Computed values

formula & case & theory & remark & result \\
\hline
atomic O adsorbed on Sc/Si-terminated ScSi(010) (axes c < a < b) & - & rev-vdW-DF2 & this method missed its lab check; the program warned about an electronic state & formation energy ΔE$_f$ with respect to gaseous H$_2$O and H$_2$ -1.57 eV \\
SiCH₃ adsorption on Si-terminated MnP-type RhSi(011), axes ordered b < a < c & - & optB88-vdW//rev-vdW-DF2 & the same calculation in rev-vdW-DF2 missed its lab check & formation energy referenced to gas-phase CH$_4$, SiH$_4$ and H$_2$ -0.43 eV \\
Ti(HCl)CpNCl adsorbed on N/Ti-terminated TiN(100) & - & rev-vdW-DF2 & this method missed its lab check; some starts fell apart, so it may be short-lived & ΔE$_f$ (vs. Ti(s), CH$_4$(g), HCl(g), NH$_3$(g), H$_2$(g)) 2.68 eV \\
CCHCH$_2$CCCHCHC* on Rh(211) & - & r2SCAN+rVV10//rev-vdW-DF2 & the same calculation in rev-vdW-DF2 missed its lab check; the slab's lower magnetic state isn't used & formation energy ΔE$_f$ with respect to gaseous CH$_4$ and H$_2$ 7.98 eV \\
Cp adsorbed on Co/Si-terminated CoSi(100) & - & rev-vdW-DF2 & this method missed its lab check & formation energy ΔE$_f$ with respect to gaseous CH$_4$ and H$_2$ 4.79 eV \\
surface-bound H atom on Si-terminated Mo$_5$Si$_3$(110) & - & r2SCAN+rVV10//rev-vdW-DF2 & the same calculation in rev-vdW-DF2 missed its lab check & formation energy E$_f$ with respect to gaseous H$_2$ -0.61 eV \\
Al(N(CH3)2)(acac) adsorbed on Al/Sc-terminated Al3Sc(111) & acac: acetylacetonate & RPBE//rev-vdW-DF2 & the same calculation in rev-vdW-DF2 missed its lab check & ΔE$_f$ (vs. Al(s), CH$_4$(g), H$_2$O(g), NH$_3$(g), H$_2$(g)) 6.63 eV \\
a-InGaZnO (In:Ga:Zn = 1:4:1) with one O atom replaced by N & at an O site with original Ga–O bond lengths of 1.83, 1.92 and 2.15 Å, E$_F$ at the CBM, referenced to ½N$_2$ and ½O$_2$ & DD-PBE0 & a learned potential made the glass; not checked against measurements, and a related check on crystals missed; one site in one model & formation energy at charge -1 2.92 eV \\
cyclo-C(CCH$_2$)CCHCHCH_ads at the Ni/Si-terminated NiSi(111) surface & - & r2SCAN+rVV10//rev-vdW-DF2 & the same calculation in rev-vdW-DF2 missed its lab check & formation energy ΔE$_f$ with respect to gaseous CH$_4$ and H$_2$ 8.24 eV \\
a-HfO$_2$/a-InGa$_3$Zn$_2$O$_8$ interface with a nearby oxygen vacancy & 0.1 Å into the amorphous HfO2 from interface 2, at a site bonded to 2 Hf + 1 In + 1 Zn, Fermi level at the VBM of amorphous InGa3Zn2O8, against O2 molecules & HSE & one site in one model; not checked against measurements & formation energy of the defect with charge q = 0 3.81 eV \\
fluorine-on-oxygen substitutional defect in InGaZnO$_4$ (amorphous, 270 K/ps cooling) & on the oxygen site formerly bound to gallium at 1.88 Å, indium at 2.08 and 2.36 Å and zinc at 2.28 Å, Fermi energy at the conduction band edge, with respect to ½F$_2$ and ½O$_2$ & r²SCAN & a learned potential made the glass; not checked against measurements; one site in one model & formation energy at charge +1 -0.98 eV \\
BH* on Cu(111) & - & r2SCAN+rVV10//rev-vdW-DF2 & the same calculation in rev-vdW-DF2 missed its lab check & formation energy ΔE$_f$ with respect to gaseous BH$_3$ and H$_2$ -0.39 eV \\